Simulation summary

Compound; Symmetry; measured; Method; Remark; net magnetization [Bohr magnetons per atom]
O1 Rh1 Se1; #14; -; r2SCAN+rVV10; -; 0.00
Li1 Mn1 Se2; #60; -; r²SCAN; -; 1.00
Ge1 O7 W2; #13; -; r2SCAN+U+rVV10; -; 0.00
Fe1 O3 V1; #33; Fe1 O3 V1 (phase not stated): saturation moment per atom = 0.03 μB (4.2 K, at 11 kG, weak net moment, vibrating coil magnetometer); r2SCAN+U; -; 0.00
Mg3Sb2As4; P-3m1; -; r2SCAN+rVV10; -; 0.00
GaRuO4; P21/c; -; r²SCAN; -; 0.00
Ni1 O8 Se2 Sr1; #148; -; r2SCAN+U; the magnetic order is undecided; 0.17
B6 Ir1 Mn22; #225; -; r²SCAN; -; 0.25
LaNiInRuO6; P42; -; r2SCAN+U; -; 0.00
Fe1 O4 Zn3; #1; -; r2SCAN+U; -; 0.00
Al1 Ni1 S2; #24; -; r²SCAN; -; 0.25
Ag2 Nb1 S4 Ti1; #143; -; r2SCAN+rVV10; -; 0.00
SrCo2NbN3; P21/c; -; r²SCAN; -; 0.00
O6 Si1 Sr2 Ti1; #11; -; r²SCAN; -; 0.00
Mn1 O6 Sn1 V1; #102; -; r2SCAN+U+rVV10; -; 0.44
HfZr2C; Fddd; -; r²SCAN; -; 0.00
KTl8SbTe6; I4/m; -; r2SCAN+rVV10; -; 0.00
Mg2 Mn1 O4 V1; #10; -; r2SCAN+U; -; 0.00
O5 Ru1 V2; #7; -; r2SCAN+U; -; 0.38
K1 Po2 Zn2; #12; -; r²SCAN; -; 0.00
Mo1 O7 W2; #1; -; r2SCAN+U+rVV10; the magnetic order is undecided; 0.17
Nb7Sb8Te6; Im-3m; -; r²SCAN; the magnetic order is undecided; 0.01
Ir1 O5 Sr2; #62; -; r²SCAN; -; 0.00
O5 V2; #85; -; r²SCAN; -; 0.00